Task: estimate the PBEsol on r²SCAN+rVV10 geometries result for a free-standing (100) film of 6 cation layers cut from polar orthorhombic (Pca21) HfO2 (polar axis c, 1×2 cell, bare, doped with 2 In for Hf and 1 O vacancy per 51 Å² cell, dopants in the second cation layer) (remark: the same calculation in r2SCAN+rVV10 missed its lab check; the doped film is only metastable with the dopants in the middle; includes a rearrangement of a face with the dopants in the middle).
Answer: In segregation energy relative to the film centre, negative when favourable -0.150 eV per In

Q: What does PBEsol on r²SCAN+rVV10 geometries give for a free-standing ZrO2 slab (parent phase: polar orthorhombic Pca21, orientation: (001), cation layers: 6) (c as the polar axis, (1×2) cell, adsorbates: 2 OH⁻ (positive face) and 2 H⁺ (negative face), defects per 53 Å² cell: 2 In_Zr and 1 V_O, dopant site: outermost cation layer at the negative polar face) (remark: the same calculation in r2SCAN+rVV10 missed its lab check; includes a rearrangement of a face with the dopants in the middle)?
A: The In segregation energy relative to the film centre, negative when favourable is -0.354 eV per In.